| crystal | space group | system | method | remark | result | experiment |
|---|---|---|---|---|---|---|
| Co2VN3 | Imm2 | - | r²SCAN | - | net magnetic moment 0.00 μB/atom | - |
| TlBiSi2O6 | P-1 | - | r²SCAN | - | formation energy -2.24 eV/atom | - |
| Ta3AuAl2C | Fd-3m | - | r²SCAN | - | shear modulus 124 GPa; Young's modulus 311 GPa | - |
| BaLaAlSnO6 | F-43m | - | HSE | - | formation energy -2.75 eV/atom | - |
| Ac4O5S | P-3m1 | - | r²SCAN | - | electronic permittivity by r2SCAN 4.39 | - |
| GaAlTe2 | P-1 | - | r2SCAN+rVV10 | - | shear modulus 14 GPa; Young's modulus 34 GPa | - |
| BaRu2Si2 | Fddd | (101) surface | r²SCAN | - | surface energy 1.33 J/m2 | - |
| Lu3GeNb3WO16 | P1 | - | r2SCANh | - | formation energy -3.02 eV/atom | - |
| Fe5Si3 | P63/mcm | - | r²SCAN | the magnetic order is undecided | largest atomic moment 2.44 μB; magnetisation 0.00 T; size of the spin polarisation at Fermi level 0.00 %; lead of parallel spins over the best other order -11 meV per magnetic atom | ordered moment 1.05 μB (D8_8 (Mn5Si3 type), for Fe, 0 K, 4d site), saturation magnetisation 0.75 T |
| CaCuP | P6_3/mmc | - | r²SCAN | - | volume 18.3 Å³/atom | - |
| Be2SiC2 | P-4m2 | - | r²SCAN | - | volume 8.7 Å³/atom | - |
| BaHfN2 | P4/nmm | (001) surface | RPBE | - | adsorption energy of C by RPBE 2.77 eV | - |